First-principles data

| Crystal | Symmetry | Case | Functional | Result |
|---|---|---|---|---|
| CuPt-ordered Ga0.5Al0.5As | - | 0.5 GPa | GW (G₀W₀@PBE) | theoretical band gap 1.53 eV |
| Au4GaPb | R3 | 6 GPa | SevenNet-l3i5 (machine-learned potential) | average volume per atom 19.5 Å³ per atom |